Computed values

vanadium dioxide(M), (11-1) slab by DFT (r2SCAN) → work function 5.76 eV; vs experiment: VO2 (P21/c): work function = 4.81 eV
YMg2In3 (Pmmm), (110) surface by DFT-PBEsol → work function 3.77 eV
Sc2O (I41/amd), (001) surface by DFT (r2SCAN) → work function 3.08 eV
(0001) PtAu2Sn4 surface (R-3m, rhombohedral) by r²SCAN+rVV10 → work function 4.20 eV
(021) Ca2Ag5 surface (Ibam, orthorhombic) by DFT (r2SCAN) → work function 3.28 eV
Co3Sn7 (Im-3m), (111) surface, no spin by DFT (r2SCAN) → work function 4.24 eV
(130) Ti3SiO surface (Cmcm, orthorhombic) by DFT (r2SCAN) → work function 3.89 eV
(310) antiperovskite Sc3InC surface by DFT (r2SCAN) → work function 3.18 eV
(332) Mg4CuIn surface (I422, tetragonal) by DFT (r2SCAN) → work function 3.82 eV
(10-1) Pr3Bi2Te surface (C2/c, monoclinic) by r²SCAN+rVV10 → work function 3.37 eV
(01-11) Sc9Cd3O2 surface (P-3m1, trigonal) by DFT (r2SCAN) → work function 3.46 eV
(021) La6N5 surface (C2/m, monoclinic) by DFT (r2SCAN) → work function 2.58 eV
(0001) Ce6PaO12 surface (R-3, rhombohedral) by DFT (r2SCAN) → work function 2.77 eV
(111) Fe5IrSi2 surface (P-4m2, tetragonal) by DFT (r2SCAN) → work function 4.35 eV
(112) Ba4LaO5 surface (I4/m, tetragonal) by DFT (r2SCAN) → work function 2.36 eV
(11-22) Ti5Ga3B surface (P6_3/mcm, hexagonal) by DFT (r2SCAN) → work function 3.93 eV
(001) C54-titanium disilicide surface by DFT (r2SCAN) → work function 3.61 eV; vs experiment: TiSi2 (Fddd): work function = 3.95 eV
(110) SrRhGe2 surface (Cmcm, orthorhombic) by DFT (r2SCAN) → work function 2.84 eV
(10-11) Li4Sn surface (R-3m, rhombohedral) by DFT (r2SCAN) → work function 2.82 eV
(001) NdCuAg surface (C2/m, monoclinic) by DFT (r2SCAN) → work function 3.87 eV
(100) Pr2Pt2In surface (P4/mbm, tetragonal) by DFT-PBEsol → work function 3.77 eV
(112) Y2Ni surface (Pnma, orthorhombic), spin polarization neglected by DFT (r2SCAN) → work function 3.29 eV
(100) Y4PtTe surface (Pnma, orthorhombic) by DFT (r2SCAN) → work function 2.86 eV
(100) Cu2InS3 surface (Fdd2, orthorhombic) by DFT (r2SCAN) → work function 5.58 eV